NiCu₃ in No. 166 by GAM → computed electronic band gap 0.00 eV; vs expt.: Cu0.75Ni0.25 (alloy, Fm-3m): band gap 0 eV (metallic, no gap)
Ta₃W₂Mo₃ in No. 71, (010)-oriented surface, 6.7-Å-thick slab by r²SCAN+SOC → computed electronic band gap 0.00 eV
PdAg₅ in No. 65, (100)-oriented surface, 6.1-Å-thick slab by vdW-DF2 → work function Φ 4.90 eV
TaNbRu₄Co₂ in No. 123, neutral Ru vacancy defect (Vac_{Ru}), 32-atom supercell, referenced to the pure elements by r²SCAN → E_form 2.38 eV
CdI2-type VBr2 in P-3m1, sheet, 2 layers by LAK (remark: not the ground state) → CBM depth below vacuum 2.82 eV
cubic perovskite BaNbO₃ in No. 221, substitutional Li on the Nb site (Li_{Nb}), substituted fraction x = 1/8 by HSE → substitution energy E_sub -1.21 eV
YFeGe₂ in No. 166, (112̄0)-oriented surface, 6.0-Å-thick slab by r²SCAN (remark: not the ground state) → DOS within ~0.2 eV of EF 0.441 states/eV per atom, spin polarization near the Fermi level -0.45 %, largest atomic spin magnetic moment 2.857 μ_B
LiLa₂FeO₆ in No. 148 by EV93 (remark: not the ground state) → largest atomic spin magnetic moment 2.391 μ_B
In4S3Se3 in Pm, sheet, 2 layers by PBEsol+D3 (remark: doubtful) → ionization energy 4.58 eV
D022 VPd₃ in No. 139, substitutional Au on the Pd site (Au_{Pd}) (site 1 of 2), substituted fraction x = 1/24 by HSE12s → DOS within ~0.4 eV of EF 0.397 states/eV per atom, spin polarization near the Fermi level 1.52 %, largest atomic spin magnetic moment 2.336 μ_B
La₂RhNiB₂N₂ in No. 115, neutral N vacancy defect (Vac_{N}), 32-atom supercell, referenced to the pure elements by TM (remark: doubtful: it includes the strain energy of another functional's geometry) → E_form 3.19 eV
NaLuSe₂ in No. 166, (112̄0)-oriented surface, 10.0-Å-thick slab by r²SCAN+SOC → CBM depth below vacuum 2.86 eV
Co₇Pd₄Ni₅ in No. 25 by GGA-PBEsol → DOS within ~0.4 eV of EF 1.138 states/eV per atom, spin polarization near the Fermi level -68.90 %, largest atomic spin magnetic moment 1.856 μ_B
TiW₂NbSe₈ in No. 187, neutral Nb-on-W antisite (Nb_{W}), 36-site supercell by LAK → DOS within ~0.4 eV of EF 0.403 states/eV per atom
MgTiO₃ in No. 2, (010)-oriented surface, 9.7-Å-thick slab by GGA-PBEsol → CBM depth below vacuum 4.00 eV
CaAl4 in I4/mmm by HSE → DOS within ~0.4 eV of EF 0.271 states/eV per atom